With vdW-DF3-opt2, we obtain for a thin film exposing the (11-20) face of ordered Sc<sub>2</sub>In<sub>0.5</sub>Al<sub>0.5</sub> (~7 Å thick, outermost Al replaced by Cd) a work function of 4.02 eV.